Calculated properties

We ran r2SCAN on tetragonal TaCuGe<sub>2</sub> (P4/nmm, No. 129) and found that its per-atom electron population of the occupied Ge(4p) states is 2.9 and its mean energy of the filled germanium 4p states measured from the Fermi level is -4.45 eV.
When tetragonal Cs<sub>2</sub>YF<sub>5</sub> (P4/mmm, No. 123) is calculated with r2SCAN, the per-atom electron population of the occupied Cs(5p) states is 5.9, the occupied Cs 5p band center relative to the valence band maximum is -4.71 eV, the per-atom electron population of the occupied Y(4d) states is 1.0, the occupied Y 4d band center relative to the valence band maximum is -1.69 eV, the per-atom electron population of the occupied F(2p) states is 5.7 and the occupied F 2p band center relative to the valence band maximum is -0.77 eV.
When orthorhombic Ac<sub>4</sub>N<sub>2</sub>S<sub>3</sub> (Pnnm, No. 58) is calculated with r2SCAN+rVV10, the per-atom electron population of the occupied Ac(6d) states is 1.6, the occupied Ac 6d band center relative to the valence band maximum is -2.41 eV, the per-atom electron population of the occupied Ac(5f) states is 0.4, the occupied Ac 5f band center relative to the valence band maximum is -2.18 eV, the per-atom electron population of the occupied N(2p) states is 3.8 and the occupied N 2p band center relative to the valence band maximum is -0.92 eV.
When cubic Sc<sub>6</sub>Ag<sub>2</sub>CO (Fm-3m, No. 225) is calculated with r2SCAN, the per-atom electron population of the occupied O(2p) states is 5.0 and the mean energy of the filled oxygen 2p states measured from the Fermi level is -6.65 eV.